AM05 predicts that Sr4SiGeO8 (F222) has a mixing enthalpy with respect to Fddd Sr2GeO4 and Fddd Sr2SiO4 of 3.097 meV/atom.